Calculated properties

[SevenNet-l3i5 (machine-learned potential)] Ba2PdGa (R3m) (remark: without LO-TO splitting): highest phonon wavenumber at q = 0 (without LO–TO splitting) = 131 cm-1
[r²SCAN] HfZr2TiO8 (Imm2) (remark: without LO-TO splitting): highest phonon wavenumber at q = 0 (without LO–TO splitting) = 796 cm-1
[r²SCAN] NaCdPSe4 (I-4) (remark: without LO-TO splitting): highest phonon wavenumber at q = 0 (without LO–TO splitting) = 428 cm-1
[r²SCAN] HfZrCuIn (I4/mmm), at 15 GPa (remark: without LO-TO splitting): highest phonon wavenumber at q = 0 (without LO–TO splitting) = 243 cm-1
[Stillinger-Weber (force field)] Cd4SSe2Te (R3m) (remark: without LO-TO splitting): highest phonon wavenumber at q = 0 (without LO–TO splitting) = 351 cm-1
[PET-MAD-S 1.6+D3(BJ) (machine-learned potential)] B2ClBr5 (Pm), at 8 GPa (remark: without LO-TO splitting): highest phonon wavenumber at q = 0 (without LO–TO splitting) = 903 cm-1
[HSE] CoNiP (P4/nmm) (remark: without LO-TO splitting): highest phonon wavenumber at q = 0 (without LO–TO splitting) = 507 cm-1
[GGA-PBEsol] TiAu2 (I4/mmm), under uniaxial strain of +2.4% in the [100] direction (remark: without LO-TO splitting): highest phonon wavenumber at q = 0 (without LO–TO splitting) = 227 cm-1